Simulation summary

GGA-PBEsol gives YNi2P2 in I4/mmm a volume per atom of 13.6 A^3/atom.

LDA predicts that HfZrCN in P3m1 has a density of states N(E) averaged over approximately EF ± 0.2 eV of 0.321 states/eV per atom and a Fermi velocity averaged over the Fermi surface of 5.040 10⁵ m/s.